Simulation summary

Task: estimate the HSE06 result for Ca₂FePdO₆ [#14].
Answer: calculated band-gap energy 0.5 eV

Task: estimate the HSE06 result for SrC₄O₄ [#140].
Answer: calculated band-gap energy 3.9 eV

Task: estimate the r²SCAN result for Y₃ZnS₂ [#63].
Answer: calculated band-gap energy 0.0 eV

Q: What does r²SCAN give for Sc2GeTe [R-3m]?
A: The calculated band-gap energy is 0.0 eV.

Task: estimate the r²SCAN result for GeIrO₄ [#65].
Answer: calculated band-gap energy 0.0 eV

Task: estimate the HSE06 result for Li6TaNbTe8 [P-4m2].
Answer: calculated band-gap energy 2.3 eV

Q: What does HSE06 give for ordered Mg₀.₂Hg₀.₈Se [#82]?
A: The calculated band-gap energy is 0.6 eV.

Q: What does HSE06 give for Na₂ZnS₂ [#72]?
A: The calculated band-gap energy is 3.5 eV.

Task: estimate the DD-r2SCANH with spin-orbit coupling result for Sb8Se3S9 [P-1].
Answer: calculated band-gap energy 1.6 eV

Task: estimate the r2SCAN+U result for HoCrO4 [I41/amd] (remark: 4f levels left out).
Answer: calculated band-gap energy 0.4 eV

Task: estimate the r²SCAN result for Ni₅InAs [#123].
Answer: calculated band-gap energy 0.0 eV

Q: What does G0W0 with spin-orbit coupling give for Cd2SnGeP4 [I-4]?
A: The calculated band-gap energy is 1.4 eV.